DFT results

Crystal  System  Theory  Remark  Result
clean (110) surface of RuAl  Cl atom (in ClGe; bonded to Ge) of reacted GeCl4 (split into ClGe (on Ru) and 3 × Cl (on Al and Ru)), coverage 1.00 per nm²  r2SCAN ΔSCF on r2SCAN+rVV10 geometries  not checked against measurements; other products may be lower  initial-state component of the Cl 2p3/2 binding energy shift with respect to Cl bound to Ge in gaseous GeCl<sub>4</sub>, vacuum-referenced by adding the adsorbate-free surface's work function -0.75 eV
bare (0001) β-Si<sub>3</sub>N<sub>4</sub>  Cl atom (bonded to Si) of intact adsorbed SiCl4, coverage 0.67 per nm²  r2SCAN ΔSCF on r2SCAN+rVV10 geometries  not checked against measurements; the surface is metastable, as it has a lower form; at best metastable, as a reacted form is lower  Cl 2p3/2 XPS shift due to initial-state effects, relative to Si-bound Cl in SiCl<sub>4</sub> vapor 0.63 eV